formula	symmetry	theory	remark	result
BiO2(111) (C2/c)/ZrSe2(0001) (P-3m1) heterojunction	-	r2SCAN+rVV10 with HSE06 band edges	-	valence band offset of the film with respect to the substrate -1.46 eV; conduction band offset of the film with respect to the substrate -0.000585 eV
NiGe(001) (Pnma) on top of Ag2ZnSnS4(001) (I-42m)	-	r2SCAN+rVV10	-	smallest cross-interface atomic separation 2.56 angstrom; interface dipole Δ 0.189 eV
P-3m1 HfS2(0001) on Fd-3m Ge(111)	-	r2SCAN+rVV10 with HSE06 band edges	-	valence band offset of the film with respect to the substrate -0.904 eV; conduction band offset of the film with respect to the substrate 0.271 eV
HfSeS on BiITe	-	r2SCAN+rVV10	-	binding energy per unit area 12.3 meV/Å²; vertical distance between the layers 3.52 angstrom; interface dipole Δ 0.0522 eV
WSSe monolayer (Se side down) on a NbS2 electrode	-	r2SCAN+rVV10 with HSE06 band edges	this method failed a lab check: a barrier's change between two contacts, against spectra	electron injection barrier 1.99 eV; hole injection barrier -0.0629 eV
La2Sn2O7(100) (Fd-3m) on top of KF(100) (Fm-3m)	-	r2SCAN+rVV10	-	smallest cross-interface atomic separation 2.08 angstrom
Pt(111) (Fm-3m) on top of Al5C3N(0001) (P63/mmc)	-	r2SCAN+rVV10	this method failed a lab check: work of separation	work of separation per unit area 2.19 J/m2
orthorhombic YTa2N4	Pnma, orthorhombic	DFT (r2SCAN)	-	smallest supercell area lattice-matched to diamond(001) within 2% 171 Å²; misfit strain for the best simple match to diamond(001) 18.7 %
Ge(110) (Fd-3m) on top of Cu2SiSe3(010) (Cc)	-	r2SCAN+rVV10	-	work of separation per unit area 1.67 J/m2; smallest cross-interface atomic separation 2.30 angstrom; interface dipole Δ -0.108 eV
MgCN2(11-20) (R-3m)/CdSe(11-20) (P63mc) heterojunction	-	r2SCAN+rVV10 with HSE06 band edges	-	valence band offset of the film with respect to the substrate -0.526 eV; conduction band offset of the film with respect to the substrate 3.04 eV
Cu(100) (Fm-3m) on top of NbRh3(110) (Pm-3m), lattice match 3	-	r2SCAN+rVV10	-	work of separation per unit area 3.46 J/m2; smallest cross-interface atomic separation 2.35 angstrom; interfacial contact potential 0.293 eV
NaAlF4(010) (Cmcm) on top of Rb2PtS2(001) (Immm), lattice match 2	-	r2SCAN+rVV10	-	work of separation per unit area 0.472 J/m2; smallest cross-interface atomic separation 2.71 angstrom; interface dipole Δ 1.17 eV